Computed values

## GaMoO₃ in C2/c
r²SCAN+U results
average atomic basin volume of gallium from Bader analysis: 9.1 Å³
average atomic basin volume of molybdenum from Bader analysis: 13.1 Å³
average atomic basin volume of oxygen from Bader analysis: 14.3 Å³

## ScZnGa in P6₃mc
DFT-r2SCAN results
g(E_F): 0.15 per eV per atom